Computed values

kinetic Monte Carlo on r²SCAN (VASP) run on O-covered Rh(111) prepared by dosing 255 L of O2 at 200 K finished: oxygen coverage = 0.44 ML
the mean of r²SCAN and BEEF-vdW run on O on Pd–Pt–Pd(111) under +3% strain finished: O chemisorption energy at 1/4 ML = -1.44 eV, O–surface stretching frequency at 1/4 ML = 434 1/cm, energy change on swapping the surface and subsurface layers under oxygen = 0.088 eV per atom
HSE run on single oxygen jump along O–Si⁴⁺–O at site 80 (128° and 124° Si–O–Si bridges) of amorphous SiO2 sample D finished: formation energy with the atom's chemical potential taken in crystalline Si = 4.17 eV
kinetic Monte Carlo on BEEF-vdW (VASP) run on O-covered Ni(111) prepared by dosing 3 L of O2 at 300 K finished: oxygen coverage = 0.17 ML